Simulation summary

compound  space group  system  theory  remark  result
HfPt2Se4Te2  P-3m1, no. 164  on the lattice of TiPt2Se4Te2  r2SCAN+rVV10  -  minimum optical phonon frequency ω_min at the Γ point (imaginary modes negative) 25.78 cm-1
YInS3  Cmc2_1, no. 36  -  PET-OMat-S+D3(BJ) (machine-learned potential)  -  E_form -1.4 eV/atom
Ba3Ti2S6  I4/mmm, no. 139  -0.5% biaxial strain in the (001) plane  MACE-MPA-0 (machine-learned potential)  -  minimum optical phonon frequency ω_min at the Γ point (imaginary modes negative) 43.51 cm-1
Pb2CdSe2Te  P3m1, no. 156  -  GLLB-SC  -  theoretical lowest direct bandgap 1.062 eV
magnesium germanium nitride  I-42d, no. 122  -  v2-sregTM  -  electron effective mass 0.24 m_e
Ni2In3  P-3m1  +2% biaxial strain in the (11-20) plane  DFT-r2SCAN  doubtful  ΔE vs. the undeformed cell 7.874 meV atom⁻¹
Mg3Hf4Zr2N3  P-1, no. 2  -  DFT-HSE06  -  E_form -0.9 eV/atom
MgHgSe2  I-42d, no. 122  -  DFT-HSE06  -  minimum optical phonon frequency ω_min at the Γ point (imaginary modes negative) 32.73 cm-1
MgCu2HfTe4  I-42m, no. 121  -1% biaxial strain in the (001) plane  LC-ωPBE  -  theoretical lowest direct bandgap 6.257 eV
HfZrAsP  P-6m2  -  DFT-HSE06  -  density of electronic states g(E) within roughly 0.2 eV on either side of the Fermi level 0.197 states/eV per atom
CaAgP  P63/mmc  -  DFT-r2SCAN  -  minimum optical phonon frequency ω_min at the Γ point (imaginary modes negative) 50.75 cm-1; κl,avg (300 K) 2.516 W m-1 K-1; in-plane (⊥ c) lattice thermal conductivity at 300 K 2.687 W m-1 K-1; c-axis κ_lat at 300 K 2.173 W m-1 K-1; average lattice thermal conductivity of the isotopically pure crystal at 300 K 2.529 W m-1 K-1
PtLiAgSb  F-43m  -  DFT-r2SCAN  without LO-TO splitting  highest Γ-point phonon frequency 289 cm-1